DFT results

Q: What does r²SCAN give for a (11-1) slab of copper magnesium hafnium oxide Cu₂MgHfO₄ (P2/m)?
A: The surface formation energy is 0.85 J m⁻².

Q: What does r2SCAN+rVV10 give for the (20-1) surface of LaReO4(CO3) (P21)?
A: The surface formation energy is 0.51 J m⁻².

Q: What does GGA-PBEsol give for a (012) slab of Y₂GaSn intermetallic (P2₁/m)?
A: The surface formation energy is 1.09 J m⁻².

Task: estimate the r²SCAN result for the (20-1) surface of Ga4SnO8 (C2/m).
Answer: surface formation energy 0.83 J m⁻²

Task: estimate the r²SCAN result for a (31-1) slab of Ta₂FeOsAl₂ intermetallic (C2/m).
Answer: surface formation energy 2.58 J m⁻²

Q: What does r²SCAN give for a (120) slab of beta-trizinc diphosphate?
A: The surface formation energy is 0.65 J m⁻².

Q: What does r2SCAN+rVV10 give for a (10-11) slab of rubidium scandium telluride RbScTe₂ (R-3m)?
A: The surface formation energy is 0.45 J m⁻².

Task: estimate the r2SCAN+rVV10 result for a (21-30) slab of Al₄SiC₄ (P6₃mc).
Answer: surface formation energy 2.17 J m⁻²

Q: What does r²SCAN give for a (011) slab of titanium zinc oxide Ti₃ZnO (Cmcm)?
A: The surface formation energy is 2.08 J m⁻².

Task: estimate the r²SCAN result for the (112) surface of BaLa4Si3 (I4/mcm).
Answer: surface formation energy 0.77 J m⁻²

Q: What does r²SCAN give for a (001) slab of Pd₅Pb₃ intermetallic (Pmma)?
A: The surface formation energy is 0.87 J m⁻².

Task: estimate the r2SCAN+rVV10 result for the (210) surface of Zn2SiS4 (Pnma).
Answer: surface formation energy 0.56 J m⁻²

Q: What does r2SCAN+rVV10 give for a (0001) slab of ordered Na₀.₅Li₀.₅NbTe₂ (P-3m1)?
A: The surface formation energy is 0.53 J m⁻².

Task: estimate the r2SCAN+U+rVV10 result for a (100) slab of rubidium copper oxide Rb₂Cu₃O₄ (C2/m).
Answer: surface formation energy 0.28 J m⁻²

Task: estimate the r²SCAN result for a (11-1) slab of (NH₄)₃MgZn₄In₂F₁₅ (C2).
Answer: surface formation energy 0.39 J m⁻²

Q: What does r²SCAN give for a (100) slab of NaTl₃Cr₂V₂Cl₁₂ (P1)?
A: The surface formation energy is 0.13 J m⁻².